Simulation summary

Q: What does r²SCAN give for Zr4PS5 [F222, no. 22]?
A: The mean surface energy of the equilibrium morphology is 0.60 J/m^2, the dominant facet family's share of the equilibrium crystal shape (ECS) area is 58.5 %, the flatness of the crystal's equilibrium form is 1.05, the Wulff shape elongation is 1.14, the sphericity (Wulff construction) is 0.84 and the 5 nm particle formation energy is -1.621 eV atom⁻¹.

Task: estimate the r²SCAN result for CaFe6Al6 [Immm, no. 71].
Answer: mean surface energy of the equilibrium morphology 1.83 J/m^2, dominant facet family's share of the equilibrium crystal shape (ECS) area 18 %, flatness of the crystal's equilibrium form 1, Wulff shape elongation 1.03, sphericity (Wulff construction) 0.96 and 5 nm particle formation energy -0.035 eV atom⁻¹

Task: estimate the GGA-PBEsol result for ZrMoN [P4/nmm, no. 129].
Answer: mean surface energy of the equilibrium morphology 1.94 J/m^2, dominant facet family's share of the equilibrium crystal shape (ECS) area 55 %, flatness of the crystal's equilibrium form 1.359, Wulff shape elongation 1, sphericity (Wulff construction) 0.81 and 5 nm particle formation energy -1.026 eV atom⁻¹

Q: What does r²SCAN give for SrFeSbO5 [Pbam, no. 55]?
A: The mean surface energy of the equilibrium morphology is 0.85 J/m^2, the flatness of the crystal's equilibrium form is 1.65, the Wulff shape elongation is 1.151 and the 5 nm particle formation energy is -1.960 eV atom⁻¹.